Calculations on a neutral O vacancy defect (VO) (site 12 of 12) in Al5Ga5CdO16 [Cm, no. 8] (27-atom supercell, referenced to the pure elements) with TM (remark: doubtful: it includes the strain energy of another functional's geometry) yield a defect formation enthalpy ΔH_f of 4.91 eV.
Calculations on Pt2Nb(1 1 0) [Immm, no. 71] (film 4.6 angstroms in thickness) with PBEsol yield a surface energy σ of 2.04 J/m^2.
Calculations on a neutral Ta-on-Ge antisite defect (TaGe) (site 1 of 2) in Ti3TaSi2Ge2 [Pmm2, no. 25] (32-atom supercell, referenced to the pure elements) with PBEsol yield a defect formation enthalpy ΔH_f of 1.05 eV.
Calculations on a neutral O vacancy in Ba2ScRuO6 [Fm-3m] (30-atom cell, from the pure elements) with MACE-MPA-0 (machine-learned potential) (remark: not the ground state) yield a defect formation enthalpy ΔH_f of 3.39 eV.
With r2SCAN, we obtain for an As atom occupying a Ge lattice site (AsGe) (next to 1 Si and 3 Sn) in Sn7Ge2Si5 [R3m, no. 160] (sublattice concentration 1/6) an electronic density of states near the Fermi level (within about 0.4 eV) of 0.190 states/eV per atom.
With r2SCAN, we obtain for Ag3Pt(0 1 0) [C2/m, no. 12] (film 8.5 angstroms in thickness) an E_vac − E_F of 4.44 eV.
Calculations on WSSe [Pnnm] with HSE06+D3 yield a cell volume per atom of 19.1 Å^3/atom.
Calculations on the (11-20) surface of PbSe [P63/mmc] (4.2 Å film) with HSE06 yield an electron affinity (EA) of 3.40 eV. As measured, PbSe (Fm-3m) has an electron affinity of 4.2 eV.
Calculations on the (110) surface of BaSrPt [F-43m] (10.5 Å film) with r²SCAN+SOC (remark: doubtful: it includes the strain energy of another functional's geometry) yield a surface energy σ of 0.50 J/m^2.
Calculations on Ni2Cu6Ru [Immm, no. 71] with HSE06 yield a calculated bandgap energy of 0.00 eV.
With PBEsol, we obtain for a neutral Al vacancy defect (VAl) in AlCdCuS3 [Cm, no. 8] (36-atom supercell, referenced to the pure elements) a defect formation enthalpy ΔH_f of 4.21 eV.
With rev-vdW-DF2, we obtain for a Sb atom occupying a Te lattice site (SbTe) (site 1 of 3) in a sheet of ordered PtS0.5Se0.75Te0.75 (sublattice concentration 1/6) (remark: doubtful) an E_vac − E_F of 4.44 eV.
With r2SCAN, we obtain for Ti substituting for Hf (site 2 of 2) in Hf2Zr2WC5 [R3m] (16.7% Ti) (remark: doubtful: the cells may differ in a second way, such as a distortion that only some of them made, so their differences needn't come from the stated change) an electronic density of states near the Fermi level (within about 0.4 eV) of 0.192 states/eV per atom.
Calculations on the (010) surface of Cd4ZnSeTe4 [Cm] (8.9 Å film) with PBEsol yield an electron affinity (EA) of 3.88 eV.
With HSE06, we obtain for ordered Mg0.5Cd0.5Se0.5Te0.5 [I2_12_12_1, no. 24] a calculated widest gap in the density of states around E_F of 2.155 eV and a calculated energy of the lowest unoccupied state relative to the highest occupied state of 2.155 eV.
With rev-vdW-DF2, we obtain for BiAs5Sb2Se4Te8 [Pm, no. 6] a cell volume per atom of 28.2 Å^3/atom.
Calculations on CsClF6 [R-3] with HSE06 yield a cell parameter a of 7.940 Å, a lattice parameter c of 8.014 Å, a mass density of 3.215 g/cm³, a mean nearest-neighbour distance of 1.950 Å and a mean Cl–neighbor distance (6 nearest neighbors) of 1.772 Å.
Calculations on Au substituting for Ag in PtAgBi6 [R-3] (1 in 4) with r2SCAN yield an energy of substitution of -0.53 eV.
Calculations on Ga5VTi4(1 1 0) [P4/mmm, no. 123] (film 7.7 angstroms in thickness) with r²SCAN+D3(BJ)-ATM (remark: doubtful: it includes the strain energy of another functional's geometry) yield a surface energy σ of 1.83 J/m^2.
Calculations on GaRh3(1 0 0) [Pmmn, no. 59] (film 8.7 angstroms in thickness) with LDA yield an E_vac − E_F of 5.18 eV.
Calculations on Cu3Au-type Rh3Hf with r2SCAN yield an electronic density of states near the Fermi level (within about 0.4 eV) of 0.849 states/eV per atom.
With r²SCAN+rVV10, we obtain for ordered W0.75Mo0.25SSe0.5Te0.5 [P3m1, no. 156] a calculated energy of the lowest unoccupied state relative to the highest occupied state of 0.022 eV.
With HSE06, we obtain for Cs3Au2I [P4/mmm] a calculated widest gap in the density of states around E_F of 1.960 eV and a calculated energy of the lowest unoccupied state relative to the highest occupied state of 1.960 eV.
Calculations on Pt2Mo3Nb3 [R32, no. 155] with r2SCAN (remark: doubtful) yield an electronic density of states near the Fermi level (within about 0.4 eV) of 1.049 states/eV per atom.
With HSE06, we obtain for a neutral Al interstitial (Al_i) in Al3Ga3As4Sb2 [Pmm2, no. 25] (24-atom supercell, referenced to the pure elements) (remark: doubtful: it includes the strain energy of another functional's geometry) a defect formation enthalpy ΔH_f of 2.96 eV.
Calculations on a neutral La vacancy defect (VLa) (site 1 of 2) in Pd4La3Ca3 [C2, no. 5] (periodic cell with 30 atoms) with v2-sregTM yield an electronic density of states near the Fermi level (within about 0.4 eV) of 0.666 states/eV per atom.
With r2SCAN, we obtain for Al4Cu5Co(0 1 0) [C2/m, no. 12] (film 7.9 angstroms in thickness) a total magnetic moment per atom of 0.14 μ_B/atom.
With HSE06, we obtain for In3CdZn2P3Se3 [Cm, no. 8] a m_h* (harmonic average over directions) of 0.231 m_0 and an enthalpy of mixing ΔH_mix from the R3m end members CdInPSe and ZnInPSe of -1.712 meV atom⁻¹.
Calculations on a W atom occupying a Cr lattice site (WCr) in Co3Cr [Pm-3m, no. 221] (sublattice concentration 1/8) with PBEsol (remark: doubtful) yield an electronic density of states near the Fermi level (within about 0.4 eV) of 1.230 states/eV per atom, a cell spin magnetic moment of 2.476 μB and a maximum site-projected spin moment of 1.214 μB.
Calculations on a neutral Mg-on-Bi antisite defect (MgBi) in BiMg2N [R-3m, no. 166] (28-atom supercell, referenced to the pure elements) with WC (remark: doubtful: it includes the strain energy of another functional's geometry) yield a defect formation enthalpy ΔH_f of 0.22 eV.
With r²SCAN+rVV10, we obtain for sodium ferrite [Pc, no. 7] a calculated widest gap in the density of states around E_F of 2.665 eV and a calculated energy of the lowest unoccupied state relative to the highest occupied state of 2.665 eV.
Calculations on HgAsP(11-20) [R3m, no. 160] (film 3.5 angstroms in thickness) with v2-sregTM yield an E_vac − E_F of 4.41 eV.